## V2Pt3Zn in P4/mmm, No. 123
DFT-PBEsol results
density of states within about 0.4 eV of the Fermi level: 0.661 states/eV per atom

## Mg2SiGeSb4 in I-4, No. 82
AM05 results
remark: doubtful
mean electronic relative permittivity: 15.13
long-wavelength refractive index (mean over directions): 3.889

## Pd3Ge2 in P-3m1, No. 164
DFT-r2SCAN results
volume: 16.3 Å³/atom

## Hf6PtAl2 in P-62m, No. 189, biaxial ε_∥ = -3%, (11-20) plane
SevenNet-0 (machine-learned potential) results
volume: 20.1 Å³/atom

## Zr3C2As in P63/mmc, No. 194
DFT-r2SCAN results
formation energy: -1.16 eV/atom

## zinc-blende GaN in F-43m
DFT-PBEsol results
mean lattice thermal conductivity at 300 K: 197.4 W/(m K)
mean lattice thermal conductivity at 300 K with a single isotope of each element: 271.8 W/(m K)
expt.: GaN (wurtzite, P63mc): thermal conductivity = 2.25 W/(cm K) (300 K)

## Rh3AsP in I212121, No. 24
DFT-HSE06 results
density of states within about 0.4 eV of the Fermi level: 0.340 states/eV per atom
highest zone-centre vibration of the computed cell: 412.7 cm⁻¹

## YSc2InN4 in P4/mmm, No. 123
SOGGA results
elastic constant C33: 357.4 GPa
elastic constant C44: 134.4 GPa
Poisson's ratio (Hill average): 0.220
longitudinal speed of sound in a polycrystal: 7.895 km/s
transverse speed of sound in a polycrystal: 4.730 km/s
elastic Debye temperature: 674.2 K